crystal	space group	method	result
Co2Pd2GeSi3	Pm	GGA-PBEsol	N(E) within ~0.2 eV of EF 0.294 states/eV per atom
MoSi2	P6/mmm	PBE+D2	total density of states (TDOS) at EF 0.509 states/eV per atom; energy difference ΔE with respect to the P6222 phase 661.5 meV/atom